Calculations on P substituting for Al at the Σ11 (113)[1-10] symmetric tilt grain boundary in L12 Al3Sc (solute coverage 0.9 atoms/nm²) with GGA-PBEsol (remark: not checked against measurements) yield a segregation energy at the most favorable site relative to the corresponding bulk Al₃Sc site, negative if segregating of -0.63 eV.